Calculated properties

(010) BeScON surface (space group Pca21)
functional: r2SCAN meta-GGA
surface energy: 1.14 J m-2

TiSn3Sb5 (space group P4/m)
functional: r2SCAN+rVV10
E_f: -0.09 eV/atom

(0001) Nb4Mn6BeZn surface (space group P-3m1)
functional: r2SCAN meta-GGA
surface energy: 2.55 J m-2

Ca2Al5F19 (space group P21/m)
functional: HSE06 hybrid DFT
theoretical smallest direct gap: 9.37 eV

Cr2Os2O11 (space group R-3m)
functional: r2SCAN+U+rVV10
average volume per atom: 13.2 A^3/atom

Ba2(AsO4)F (space group P21/c)
functional: r2SCAN+rVV10
net magnetic moment μ: 0.00 μB per atom

Li2NiGeO4 (space group Imma)
functional: r2SCAN+U
incompressibility: 151 GPa

ordered Mg0.25Zn0.75Se (space group P-43m)
functional: r2SCAN meta-GGA
average volume per atom: 23.6 A^3/atom

In2SnO5 (space group C2/c), no spin
functional: r2SCAN meta-GGA
average volume per atom: 12.9 A^3/atom

Cu3In2Ga3P2S6 (space group I-43m)
functional: r2SCAN+rVV10
net magnetic moment μ: 0.00 μB per atom

Y8Si (space group C2/m)
functional: r2SCAN meta-GGA
maximum local magnetic moment: 0.33 Bohr magnetons

BiSc2O5 (space group Amm2), no spin
functional: r2SCAN+rVV10
average volume per atom: 14.4 A^3/atom

ordered MnSn0.5Ge0.5 (space group P21)
functional: r2SCAN meta-GGA
E_f: 0.03 eV/atom

Cs2ErInBr6 (space group C2/c)
functional: r2SCAN+rVV10
E_f: -1.86 eV/atom

CoInTeO5 (space group P21)
functional: r2SCAN+U+rVV10
maximum local magnetic moment: 2.62 Bohr magnetons
magnetic energy difference ΔE = E_other − E_FM (lowest-energy other order): -6.9 meV per magnetic atom

CrTiF8 (space group P-1)
functional: r2SCAN+U+rVV10
remark: the magnetic order is undecided
maximum local magnetic moment: 1.60 Bohr magnetons
saturation magnetisation μ_0M_s: 0.00 T
magnetic energy difference ΔE = E_other − E_FM (lowest-energy other order): 0.0 meV per magnetic atom

NiCuAuSe (space group P21/m)
functional: r2SCAN+rVV10
net magnetic moment μ: 0.00 μB per atom

B5C36N5 (space group P1)
functional: r2SCAN meta-GGA
mass per unit volume: 2.17 g/cc
decomposition energy ΔE_d (compound minus competing phases): 49 meV atom⁻¹
cohesive energy E_c: 7.40 eV/atom

Mg7NiMn6O14 (space group R-3)
functional: HSE06 hybrid DFT
theoretical band gap: 3.67 eV

CoFeSe3 (space group P21/m)
functional: r2SCAN+rVV10
average volume per atom: 19.3 A^3/atom

Nb2MoO6 (space group P42nm)
functional: r2SCAN meta-GGA
mass per unit volume: 5.94 g/cc
decomposition energy ΔE_d (compound minus competing phases): 45 meV atom⁻¹
cohesive energy E_c: 6.50 eV/atom

PrEuTiO4 (space group P-1)
functional: r2SCAN+U
E_f: -3.37 eV/atom

Ca2MoCu (space group Pmma)
functional: r2SCAN meta-GGA
net magnetic moment μ: 0.00 μB per atom

ruthenium dioxide (space group I4/m)
functional: r2SCAN meta-GGA
incompressibility: 125 GPa
experiment: RuO2 (rutile, P42/mnm): bulk modulus 270 GPa (K' assumed 4)

Cu3SnO5 (space group P212121)
functional: r2SCAN+U
E_f: -1.13 eV/atom

Mn4B (space group Pm-3m)
functional: r2SCAN meta-GGA
E_f: -0.03 eV/atom

Bi2CuInO6 (space group P-1)
functional: r2SCAN+rVV10
maximum local magnetic moment: 0.56 Bohr magnetons
saturation magnetisation μ_0M_s: 0.00 T

Mn4BeAlB4 (space group I-4m2)
functional: r2SCAN meta-GGA
average volume per atom: 8.8 A^3/atom

Ag3GaSiO5 (space group Pna21)
functional: r2SCAN meta-GGA
average volume per atom: 13.5 A^3/atom

(0001) Fe2Pd3CuAl6 surface (space group P-3m1)
functional: r2SCAN meta-GGA
surface energy: 1.55 J m-2

Fe4As2O9 (space group P321)
functional: r2SCAN+U+rVV10
incompressibility: 58 GPa

ordered Mg0.8Hg0.2O (space group R-3m)
functional: r2SCAN+rVV10
average volume per atom: 10.6 A^3/atom